Computed values

Within rev-vdW-DF2//r2SCAN+rVV10, the ligand transfer O* + BBr3 → O-BBr2* + Br*, which hands Br to a top Si atom (originally bonded to 4 O) on amorphous SiO₂ at a free-OH density of 1.4 nm⁻² (A = 1.45 nm² per surface cell) (remark: not checked against measurements; one patch of a glass that a learned potential made; the site is in a strained three-membered ring; the surface is metastable, as it has a lower form) is found to have an activation barrier (from the adsorbed state) of 0.27 eV, a transition-state energy (relative to the separated reactants) of -0.13 eV, a reverse barrier of 1.52 eV and an overall barrier (largest rise from any state to a later one) of 0.27 eV.